Computed values

| Formula | Symmetry | Case | Functional | Remark | Energy of formation [eV per atom] |
|---|---|---|---|---|---|
| Al3 Cu1 Ti2 | P3m1 | - | MACE-MPA-0 (machine-learned potential) | - | -0.1 |
| Ag1 Mg1 Sc4 Zn2 | R-3m | - | r²SCAN | - | -0.3 |
| Al2 Ga1 Li3 S6 | Cm | - | SevenNet-l3i5 (machine-learned potential) | - | -1.1 |
| In4 S2 Se3 | C2/m | - | HSE06 | - | -0.5 |
| HfRuSb | F-43m | - | PET-OMat-S (machine-learned potential) | - | -0.5 |
| ordered Hf0.75Zr0.25PdGe | Cm | - | GGA-PBEsol | - | -0.8 |
| Mg5 Pt1 Rh4 | P4/mmm | - | r²SCAN | - | -0.6 |
| ordered Sc0.4Ga0.2Al0.4N | R-3m | - | PET-MAD-S 1.6 (machine-learned potential) | - | -1.5 |
| Bi1 Sb1 Se3 | Pmn2_1 | 2D form, 1 layer | HSE06+D3(BJ) | doubtful: it includes the strain energy of another functional's geometry | -0.1 |
| Ag1 Ca2 Y1 | P4mm | - | GGA-PBEsol | - | -0.1 |
| B3 Ga1 N3 P1 | P3m1 | - | optPBE-vdW | doubtful: it includes the strain energy of another functional's geometry | -0.4 |
| Pb1 S1 Se1 Sn1 | R-3m | - | r²SCAN | - | -0.5 |